First-principles data

| Formula | Symmetry | Method | Result |
|---|---|---|---|
| Al1 C2 Sb1 Sc4 | P-6m2 | MACE-MPA-0 (machine-learned potential) | lowest zone-center optical phonon frequency (negative if imaginary) 64.20 1/cm |
| LaSc3InN5 | Imm2 | HSE06 | computed smallest direct gap 1.063 eV |
| Hf1 Sc2 Zn1 | P4/mmm | HSE06 | θ_D from elastic constants 344.5 K |
| CaMgSe2 | P4/mmm | PET-MAD-S 1.6 (machine-learned potential) | E_f -1.84 eV/atom |